DFT (PBEsol) gives Al4CO4 (space group Cmc2_1, no. 36) (uniaxially strained by +1.5% along [001], zero transverse strain) an electron band mass of 0.37 m_e. r2SCAN meta-GGA predicts that MgCd6ZnS8 (space group P-42m) (at 2 GPa) has an electron band mass of 0.18 m_e. DFT (PBEsol) predicts that BiIn2O6Sc (space group P-6m2, no. 187) has an electron band mass of 0.45 m_e. HSE06 hybrid DFT predicts that Li2O7Si3 (space group Pbcm, no. 57) has an electron band mass of 0.55 m_e. rVV10 gives C3H8ClNO4 (space group P2_1/c, no. 14) (3 GPa) an electron band mass of 1.63 m_e. TASK gives GaInSe6Zn3 (space group R3, no. 146) an electron band mass of 0.23 m_e. r2SCAN meta-GGA predicts that Sc2Se2Te (space group Immm) (+0.5% biaxial strain in the (001) plane) has an electron band mass of 0.60 m_e. r2SCAN meta-GGA gives IrKSe2 (space group R-3m, no. 166) an electron band mass of 0.34 m_e. HSE06 hybrid DFT gives As3Na2Pb4Rb2Sb (space group Cm, no. 8) (biaxial ε_∥ = +2%, (001) plane) (remark: doubtful) an electron band mass of 0.24 m_e. DFT (PBEsol) predicts that LaMg2O6Ta (space group R-3, no. 148) (+3% strain applied along the [11-20] axis) (remark: doubtful: two programs disagree under PBEsol) has an electron band mass of 0.86 m_e. r2SCAN+D4 gives C22H14N2O2S (space group C2/c) (+1.6% biaxial strain in the (100) plane) (remark: doubtful) an electron band mass of 4.14 m_e. r2SCAN meta-GGA gives TlMnBr3 (space group Pm-3m) (on the lattice of TlMnCl3) (remark: doubtful) an electron band mass of 0.43 m_e. HSE06+D3 gives C26H8Br2F14N2O4 (space group P-1, no. 2) (0.5 GPa) (remark: doubtful) an electron band mass of 2.06 m_e. DFT (PBEsol) predicts that O6Pb3Se (space group R-3, no. 148) has an electron band mass of 0.49 m_e. DFT (PBEsol) predicts that n = 2 Ruddlesden–Popper O7Sr3Ti2 (biaxial ε_∥ = -4.5%, (110) plane) has an electron band mass of 0.55 m_e. DFT (PBEsol) predicts that Rb2SnTe4Zn (space group I-42m, no. 121) (-1.5% strain applied along the [001] axis) has an electron band mass of 0.28 m_e. TASK gives Cs2I3Br (space group C2/m) (remark: doubtful) an electron band mass of 1.30 m_e. r2SCAN meta-GGA gives pyrochlore-type O7Sc2Si2 (shear strain of +4.5% between the [001] and [110] directions) an electron band mass of 2.50 m_e. vdW-DF2 gives H6Rb2Si (space group Fm-3m, no. 225) (biaxial ε_∥ = -3%, (111) plane) an electron band mass of 0.43 m_e. r2SCAN meta-GGA gives As3I2NaO4 (space group Amm2, no. 38) (2 GPa) an electron band mass of 0.31 m_e. DFT-LDA predicts that SSe (space group P1, no. 1) (6 GPa) (remark: doubtful) has an electron band mass of 0.78 m_e. HSE06 hybrid DFT predicts that B2 SSr (3 GPa) has an electron band mass of 0.35 m_e. r2SCAN+D3(BJ)-ATM gives C10H10I4N2Zn (space group P2_1/c, no. 14) (remark: doubtful) an electron band mass of 5.36 m_e. vdW-DF3-opt2 predicts that C6H14N2O10 (space group P-1, no. 2) has an electron band mass of 4.95 m_e. WC predicts that Al2STe2 (space group Imm2) has an electron band mass of 0.38 m_e. TM predicts that BeMnO2 (space group I-42d, no. 122) (remark: not the ground state) has an electron band mass of 0.36 m_e. rev-vdW-DF2 predicts that SSeSnZn (space group P6_3mc, no. 186) (biaxial ε_∥ = +0.5%, (0001) plane) has an electron band mass of 0.43 m_e. DFT (PBEsol) gives Pb7SSe4Te2 (space group R-3m, no. 166) (+0.8% strain applied along the [11-20] axis) (remark: doubtful: the gap is so narrow that the bands may be inverted) an electron band mass of 0.11 m_e. DFT (PBEsol) predicts that In4O8Si (space group C2/m, no. 12) has an electron band mass of 0.23 m_e. DFT-LDA predicts that Ba2CdSrTe4 (space group P2/m, no. 10) has an electron band mass of 0.12 m_e. MS1 gives C6H6BrN (space group P21/m) (at 6 GPa) an electron band mass of 2.54 m_e. SCC-DFTB+LJ (tight binding) gives C28H22O2S4 (space group P2_1/c, no. 14) (1 GPa) an electron band mass of 5.01 m_e.